With r²SCAN, we obtain for Sc4O3S3 [#10] a smallest first-neighbour distance of oxygen of 2.085 angstrom and a longest O–X distance (X = first-shell neighbor) of 2.315 angstrom.